Computed values

ZrTa3Si4Te4 (I4mm) / vdW-DF-C09 (remark: doubtful: it includes the strain energy of another functional's geometry) / formation enthalpy -0.50 eV/atom
InAl2GaP2Bi2 (Amm2) / HSE06 / formation enthalpy -0.19 eV/atom
YRu2Sb2 (I4/mmm) / PBEsol+SOC (remark: doubtful: it includes the strain energy of another functional's geometry) / formation enthalpy -0.38 eV/atom
Hf4RhIn (P4/mmm) / r²SCAN / formation enthalpy -0.44 eV/atom
Ti2VNi (P4/mmm) / RPA@r2SCAN / formation enthalpy -0.16 eV/atom
Ti4Ru3In (P4/mmm) / HSE06 (remark: doubtful: it includes the strain energy of another functional's geometry) / formation enthalpy -0.65 eV/atom
Bi3O4I (P4/mmm) / PBEsol / formation enthalpy -1.26 eV/atom
Hg6S2Se3Te (P3m1) / PBEsol / formation enthalpy -0.17 eV/atom
Al2NP (P3m1) / LDA / formation enthalpy -0.81 eV/atom
NaInTe2 (I-42d) / PET-OMat-S (machine-learned potential) / formation enthalpy -0.61 eV/atom
CaCuTeF (P4/nmm) / r²SCAN / formation enthalpy -2.05 eV/atom
YGa4AlN6 (P3m1) / MACE-MPA-0 (machine-learned potential) / formation enthalpy -0.72 eV/atom
SrYAuSe3 (Cmcm) / PBEsol / formation enthalpy -1.49 eV/atom
SrCuInS3 (Cmcm) / PBEsol / formation enthalpy -1.02 eV/atom
Hg2B (P-3m1) / r²SCAN / formation enthalpy 0.40 eV/atom
NaIrTe2 (R3m) / r²SCAN (remark: doubtful: two programs disagree under PBEsol) / formation enthalpy -0.57 eV/atom
BaTa2F6 (P-31m) / WC / formation enthalpy -2.64 eV/atom
Sc6ZnGeN8 (P-42m) / r²SCAN / formation enthalpy -1.40 eV/atom
ordered BeCd0.5Zn0.5Se2 (P3m1) / r2SCAN+D3(BJ)-ATM / formation enthalpy -0.77 eV/atom
MgPb3S2Se2 (R-3m) / PBEsol / formation enthalpy -0.72 eV/atom
CuVN2 (R-3m) / PET-OMAD-S (machine-learned potential) / formation enthalpy -0.27 eV/atom
CsRbS (F-43m) / RPA@r2SCAN / formation enthalpy -1.28 eV/atom
ordered MgSe0.25Te0.75 (Pmn21) / r²SCAN / formation enthalpy -1.16 eV/atom
Ag2HgGeS2Te2 (Fmm2) / SOGGA / formation enthalpy -0.09 eV/atom
Zr2GaC (R3m) / LDA / formation enthalpy -0.79 eV/atom
LaRhP (I41md) / PET-OMat-S (machine-learned potential) / formation enthalpy -1.27 eV/atom
NbRhSi (F-43m) / PBEsol / formation enthalpy -0.67 eV/atom
Na2CdGeS4 (I-42m) / r²SCAN / formation enthalpy -0.94 eV/atom
ZrRuRhZn (Pmmm) / SG4 / formation enthalpy -0.53 eV/atom
Zn7S5Te2 (R3m) / HSE06 / formation enthalpy -0.81 eV/atom
SrYAuSeTe2 (Cmcm) / r²SCAN / formation enthalpy -1.48 eV/atom
Y3C (R-3m) / PBEsol / formation enthalpy -0.19 eV/atom